Simulation summary

Calculations on the reaction NiCp(NO)* → Ni(Cp)* + NO* on Ni-terminated δ-Ni2Si(100) (axes b < a < c) precovered with 13.4 Si per nm² (1.05 nm² cell) with optB88-vdW//rev-vdW-DF2 (remark: the same calculation in rev-vdW-DF2 missed its lab check on clean surfaces' barriers; an adsorbed state may be short-lived) yield an E_a from the adsorbed reactant of 0.66 eV.